Crystal & System & Method & Remark & Free-surface segregation energy from a substitutional site in bulk Rh (negative if bound) (solute left where the cleavage finds it) [eV] \\
\hline
sigma-5 (310)[001] symmetric tilt grain boundary in fcc Rh with Cu impurity & areal solute density 1/0.91 nm⁻² & r²SCAN & not checked against measurements & -0.24 \\